Computed values

neutral Sc atom interacting with a neutral In atom in vacuum, classical trajectories on the repulsive branch of the lowest potential curve found, at the stated c.m. energy
functional: scalar-relativistic r²SCAN
remark: not checked against measurements
momentum-transfer cross section (at 100 eV): 4.50 Å²
momentum-transfer cross section (at 300 eV): 2.67 Å²
momentum-transfer cross section (at 1000 eV): 1.41 Å²
momentum-transfer cross section (at 3000 eV): 0.713 Å²

neutral C atom interacting with a neutral Cu atom in vacuum, classical trajectories on the repulsive branch of the lowest potential curve found, at the stated c.m. energy
functional: scalar-relativistic MP2
remark: not checked against measurements
momentum-transfer cross section (at 100 eV): 1.88 Å²
momentum-transfer cross section (at 300 eV): 1.08 Å²
momentum-transfer cross section (at 1000 eV): 0.520 Å²
momentum-transfer cross section (at 3000 eV): 0.214 Å²

neutral P atom interacting with a neutral Pt atom in vacuum, classical trajectories on the repulsive branch of the lowest potential curve found, at the stated c.m. energy
functional: scalar-relativistic MP2
remark: not checked against measurements
momentum-transfer cross section (at 100 eV): 3.93 Å²
momentum-transfer cross section (at 300 eV): 2.53 Å²
momentum-transfer cross section (at 1000 eV): 1.35 Å²

neutral Be atom interacting with a neutral Tc atom in vacuum, classical trajectories on the repulsive branch of the lowest potential curve found, at the stated c.m. energy
functional: scalar-relativistic r²SCAN
remark: not checked against measurements
momentum-transfer cross section (at 100 eV): 2.17 Å²
momentum-transfer cross section (at 300 eV): 1.19 Å²
momentum-transfer cross section (at 1000 eV): 0.533 Å²
momentum-transfer cross section (at 3000 eV): 0.220 Å²

neutral I atom interacting with a neutral Lu atom in vacuum, classical trajectories on the repulsive branch of the lowest potential curve found, at the stated c.m. energy
functional: scalar-relativistic CCSD(T)
remark: not checked against measurements
momentum-transfer cross section (at 100 eV): 5.90 Å²
momentum-transfer cross section (at 300 eV): 3.71 Å²

neutral Si atom interacting with a neutral Cl atom in vacuum, classical trajectories on the repulsive branch of the lowest potential curve found, at the stated c.m. energy
functional: scalar-relativistic CCSD(T)
remark: not checked against measurements
momentum-transfer cross section (at 100 eV): 3.16 Å²
momentum-transfer cross section (at 300 eV): 1.67 Å²
momentum-transfer cross section (at 1000 eV): 0.745 Å²
momentum-transfer cross section (at 3000 eV): 0.310 Å²

neutral Ne atom interacting with a neutral Zn atom in vacuum, classical trajectories on the repulsive branch of the lowest potential curve found, at the stated c.m. energy
functional: scalar-relativistic PBE0
remark: not checked against measurements
momentum-transfer cross section (at 100 eV): 2.67 Å²
momentum-transfer cross section (at 300 eV): 1.54 Å²
momentum-transfer cross section (at 1000 eV): 0.721 Å²
momentum-transfer cross section (at 3000 eV): 0.330 Å²

neutral Se atom interacting with a neutral Ta atom in vacuum, classical trajectories on the repulsive branch of the lowest potential curve found, at the stated c.m. energy
functional: scalar-relativistic ωB97M-V
remark: not checked against measurements
momentum-transfer cross section (at 100 eV): 4.80 Å²
momentum-transfer cross section (at 300 eV): 3.06 Å²
momentum-transfer cross section (at 1000 eV): 1.71 Å²
momentum-transfer cross section (at 3000 eV): 0.961 Å²

neutral K atom interacting with a neutral La atom in vacuum, classical trajectories on the repulsive branch of the lowest potential curve found, at the stated c.m. energy
functional: scalar-relativistic CCSD(T)
remark: not checked against measurements
momentum-transfer cross section (at 100 eV): 5.06 Å²
momentum-transfer cross section (at 300 eV): 2.96 Å²
momentum-transfer cross section (at 1000 eV): 1.46 Å²

an isolated pair of neutral Ag and Cs atoms, lowest electronic state found, classical scattering by the repulsive part of the potential, by centre-of-mass energy
functional: scalar-relativistic PBE0
remark: not checked against measurements
momentum-transfer cross section (at 100 eV): 5.47 Å²
momentum-transfer cross section (at 300 eV): 3.58 Å²
momentum-transfer cross section (at 1000 eV): 2.06 Å²
momentum-transfer cross section (at 3000 eV): 1.11 Å²

neutral V atom interacting with a neutral I atom in vacuum, classical trajectories on the repulsive branch of the lowest potential curve found, at the stated c.m. energy
functional: scalar-relativistic r²SCAN
remark: not checked against measurements
momentum-transfer cross section (at 100 eV): 4.75 Å²
momentum-transfer cross section (at 300 eV): 2.91 Å²
momentum-transfer cross section (at 1000 eV): 1.49 Å²
momentum-transfer cross section (at 3000 eV): 0.768 Å²

neutral C atom interacting with a neutral Cs atom in vacuum, classical trajectories on the repulsive branch of the lowest potential curve found, at the stated c.m. energy
functional: scalar-relativistic Hartree-Fock
remark: not checked against measurements
momentum-transfer cross section (at 100 eV): 3.23 Å²
momentum-transfer cross section (at 300 eV): 1.79 Å²
momentum-transfer cross section (at 1000 eV): 0.821 Å²
momentum-transfer cross section (at 3000 eV): 0.353 Å²